Formula & Space group & System & Functional & Remark & Result \\
\hline
ZnHgSe$_{2}$ & Cm & (010) face, 10.3-Å-thick slab & hybrid DFT (HSE06) & - & surface formation energy 0.2 J m-2 \\
ordered Sc4PTe0.5Se0.5S2 & C2/m, No. 12 & - & DFT (r2SCAN) & - & ΔH$_{f}$ -1.8 eV/atom \\
CuRh$_{2}$W & I4/mmm & (100) face, 3.9-Å-thick slab & DFT-PBEsol & - & surface formation energy 2.8 J m-2 \\
Mn$_{4}$TiHf & F-43m & - & revTPSS & - & electronic DOS in a window of about ±0.4 eV centered on the Fermi energy 1.094 states/eV per atom; spin polarization around the Fermi energy 33.41 %; maximum site-projected spin moment 1.003 Bohr magnetons \\
Sr2AgZn & P4/mmm & - & SevenNet-l3i5 (machine-learned potential) & - & frequency of the lowest Γ-point optical mode (negative values denote imaginary frequencies) 57.10 cm^-1 \\
Sn$_{2}$RbBr$_{5}$ & I4/mcm & - & hybrid DFT (HSE06) & - & ΔH$_{f}$ -1.2 eV/atom \\
In$_{3}$Cu$_{2}$ & P-3m1 & zinc incorporated on the indium sublattice (11-fold site), 1 of 18 replaced & DFT (r2SCAN) & - & energy of substitution -0.1 eV \\
rubidium calcium chloride & R3c & (11-20) face, 7.5-Å-thick slab & hybrid DFT (HSE06) & - & EA 1.7 eV \\
LaAg3Al & I4mm & Ge substituting for Al, 1 in 5 & optB88-vdW & doubtful: it includes the strain energy of another functional's geometry & energy of substitution -0.1 eV \\
CdMgSTe & P3m1 & antimony incorporated on the tellurium sublattice (site 1 of 3), 1 of 12 replaced & DFT (r2SCAN) & doubtful: the moment doesn't fit the electron count, so bands are partly filled on this k-mesh & net μ$_{spin}$ per cell 0.556 Bohr magnetons; maximum site-projected spin moment 0.169 Bohr magnetons \\
AlGa$_{2}$Ni$_{2}$ & P-3m1 & (11-20) face, 8.0-Å-thick slab & DFT-PBEsol & - & E$_{vac}$ − E$_{F}$ 4.8 eV \\
SnGe$_{8}$Si & R3m & aluminum incorporated on the germanium sublattice (site 4 of 8), 1 of 24 replaced & hybrid DFT (HSE06) & - & electronic DOS in a window of about ±0.4 eV centered on the Fermi energy 0.101 states/eV per atom \\